Computed values

Formula & Symmetry & System & Theory & Mean atomic volume [Å^3/atom] \\
\hline
Al$_{2}$GeTe & I$\bar{4}$2d & 4 GPa & SCAN0 & 24.8 \\